Formula & Space group & System & Method & Remark & Result \\
\hline
LaHgSbS & R-3m & -3.6% biaxial strain in the (0001) plane & PET-OMat-S+D3(BJ) (machine-learned potential) & - & volume 27 Å³ per atom \\
BeCu2HfTe4 & I-4 & - & HSE06 & - & calculated smallest direct gap 2.080 eV \\
ScMnFe$_{2}$C & P4/mmm & - & OFR2 & - & formation energy -0.2 eV per atom \\
Pb$_{2}$MgS$_{3}$ & Amm2 & - & HSE06 & - & calculated band gap 1.2 eV \\
BeHg$_{3}$S$_{4}$ & R3m & - & PET-OMAD-S (machine-learned potential) & - & elastic constant C44 18.63 GPa; Poisson's ratio (Hill average) 0.370; longitudinal speed of sound in a polycrystal 3.502 km/s; transverse speed of sound in a polycrystal 1.589 km/s; elastic Debye temperature 189.7 K \\
CaCdAs & C2/m & - & OFR2 & - & hole mass (harmonic mean over directions) 0.572 m_e \\
ordered Ta$_{0.5}$Nb$_{0.5}$C & P$\bar{6}$m2 & at 5 GPa & mBEEF & - & density of states within about 0.2 eV of the Fermi level 0.365 states/eV per atom; mean Fermi velocity 4.728 10⁵ m/s \\
Ca$_{2}$Pd$_{3}$AgSn$_{4}$ & P$\bar{4}$m2 & - & TM & doubtful: it includes the strain energy of another functional's geometry & formation energy -0.6 eV per atom \\
ordered In$_{0.375}$Ga$_{0.625}$P$_{0.625}$As$_{0.375}$ & Pmm2 & - & MACE-MPA-0 (machine-learned potential) & without LO-TO splitting & highest zone-center phonon 343 cm⁻¹ \\
K$_{2}$VFCl$_{4}$ & P4/mmm & - & r2SCAN & - & magnetic moment 0.2 μB per atom \\
antiperovskite Ca3SnO & Pm-3m & +0.75% biaxial strain in the (110) plane & QSGW & - & calculated band gap 0.8 eV \\
Rb$_{2}$LiNiF$_{6}$ & Fm$\bar{3}$m & spins ferromagnetic & PBEsol & - & largest spin moment on one atom 0.791 μB \\